When InGa5As6 (indium gallium arsenide) [Cm, No. 8] is calculated with PBEsol, the average volume per atom is 23.6 Å^3/atom. We ran PBEsol on As2Ga5P2Sb [Cm, No. 8] (-1% biaxial strain in the (001) plane) and found that its lattice constant a is 13.12 Å, its lattice parameter b is 3.962 Å, its lattice parameter c is 9.808 Å, its density is 5.072 g/cc, its average nearest-neighbor distance is 2.392 Å and its shortest bond length from P to its first coordination sphere is 2.338 Å. We ran PET-OMat-S (machine-learned potential) on Mn2RhPd [P4/mmm] (remark: not the ground state) and found that its shear modulus (VRH average) is 65.79 GPa, its Hill-averaged Young's modulus is 168.3 GPa, its stiffness matrix element C11 is 182.2 GPa, its stiffness matrix element C12 is 104.3 GPa, its stiffness matrix element C13 is 93.87 GPa and its stiffness matrix element C33 is 193.1 GPa. We ran PBEsol on CdHgSTe [R3m] (+0.75% shear strain between [1-100] and [0001]) and found that its elastic strain energy is 0.060 meV/atom and its shear stress is 0.086 GPa. We ran MACE-MPA-0 (machine-learned potential) on Sc3GaO6 [R3] (+3.6% uniaxial strain along [1-100], other dimensions held) and found that its elastic strain energy is 12.76 meV/atom and its σ_uniaxial (tensile > 0) is 9.583 GPa. We ran PBEsol on GeSi6Sn [Pm, No. 6] (+0.75% uniaxial strain along [010]) and found that its average volume per atom is 22.0 Å^3/atom. When GeSi2 [P-3m1, No. 164] (+1% biaxial strain in the (0001) plane) is calculated with SevenNet-0 (machine-learned potential), the lowest zone-center optical phonon frequency (negative if imaginary) is 77.31 cm⁻¹. When SrVP2 (strontium vanadium phosphide) [I4/mmm, No. 139] is calculated with PET-OMat-S (machine-learned potential), the average volume per atom is 19.8 Å^3/atom.